Calculated properties

We ran PBEsol ΔSCF on r2SCAN+rVV10 geometries on a surface Ir atom (bonded to 9 Ir, and to Cl and Nb of the adsorbate; 0.1 Å above the adsorbate-free surface's top heavy atom; one of 2 alike) beside intact adsorbed NbCl5 on clean Ir(111) (adsorption density 0.98 nm⁻²) (remark: its lab check passed, but had no case like this) and found that its E<sub>B</sub>(Ir 4f7/2) (E<sub>F</sub> = 0, calibrated to one experimental line) is 60.57 eV and its binding energy offset of the iridium 4f7/2 photoemission peak from the substrate's own peak is -0.24 eV.